Sn replacing W at the (112)[1-10] STGB in C11b WSi2 (1 solute atom per 0.82 nm²) was studied in r²SCAN (remark: not checked against measurements), where its E_seg at the most stable segregation site, relative to a substitutional site in bulk WSi2 (negative if bound) equals -2.56 eV.